crystal; space group; functional; remark; result; measured
β-Mg2Si(111)/antifluorite Be2C(111) interface; -; r²SCAN+rVV10 with HSE06 band edges; -; "valence band offset ΔEv (positive if lower in the substrate) 0.00403 eV; conduction band offset ΔEc (positive if lower in the substrate) -1.37 eV"; -
hexagonal ZrTa2GaC2; No. 194; r2SCAN; -; "crystal density 10.94 g/cm3; energy relative to competing phases 12 meV/atom; cohesive energy Ec 7.36 eV per atom; density of states at the Fermi level 0.25 per eV per atom"; -
α-Al(100) on top of TiO2(101) [I41/amd]; -; r²SCAN+rVV10; -; "shortest interatomic distance across the interface 1.78 Å; interfacial dipole -0.754 eV"; -
R-3c Ga2O3(01-12) on P-4m2 Si3Ge(112) [diamond structure (110)]; -; r²SCAN+rVV10 with HSE06 band edges; -; "valence band offset ΔEv (positive if lower in the substrate) -3.78 eV; conduction band offset ΔEc (positive if lower in the substrate) 0.0270 eV"; -
cubic Fe(110) on top of hexagonal BN(0001); -; r²SCAN+rVV10; this method failed a lab check: work of separation; interface separation energy 0.649 J m-2; -
hexagonal close-packed Os(0001) on top of cubic ZnSe(111)A; -; r²SCAN+rVV10; this method failed a lab check: work of separation; interface separation energy 1.65 J m-2; -
Au/BAs(110) metal-semiconductor junction; -; r2SCAN; -; interface energy per unit area 1.22 J m-2; -
RuAl(110) on YAlO3(100) (orthorhombic perovskite structure); -; r²SCAN+rVV10; -; interlayer distance at the interface 1.70 Å; -
cubic Ru2ZnAl; No. 225; r2SCAN; -; E_f -0.28 eV per atom; -
orthorhombic SrHfO3(010) on top of tetragonal Ba2CaWO6(001); -; r²SCAN+rVV10; -; "interface separation energy 2.81 J m-2; shortest interatomic distance across the interface 1.99 Å; interfacial dipole 1.63 eV"; -
cubic SrF2(111)/hexagonal LaSeF(10-12) interface, fit 2; -; r²SCAN+rVV10 with HSE06 band edges; -; "valence band offset ΔEv (positive if lower in the substrate) -4.57 eV; conduction band offset ΔEc (positive if lower in the substrate) 2.06 eV"; -
interface of InGaAs (In content 25%) with InAlP (In content 62.5%) on a (001) In0.25Ga0.75As substrate; -; HSE06 with spin–orbit coupling; -; "valence band offset ΔEv (positive if lower in the second layer) 0.638 eV; calculated Eg(first layer) 0.883 eV"; -
tetragonal tristrontium aluminate; No. 139; HSE06; -; calculated minimum direct band gap 3.87 eV; Sr3Al2O6 (Pa-3): band gap = 6.3 eV
cubic CaS(100)/tetragonal Sr2ZnN2(001) interface, fit 2; -; r²SCAN+rVV10 with HSE06 band edges; -; "valence band offset ΔEv (positive if lower in the substrate) -2.29 eV; conduction band offset ΔEc (positive if lower in the substrate) -0.520 eV"; -
cubic SrCl2(111) on top of hexagonal LaSeF(0001); -; r²SCAN+rVV10; -; "interface separation energy 0.480 J m-2; shortest interatomic distance across the interface 2.44 Å; interfacial dipole 0.467 eV"; -
2D heterostructure PdSe2/MoSSe; -; r²SCAN+rVV10 with HSE06 band edges; -; conduction band offset ΔEc (positive if lower in the bottom layer) -0.0487 eV; -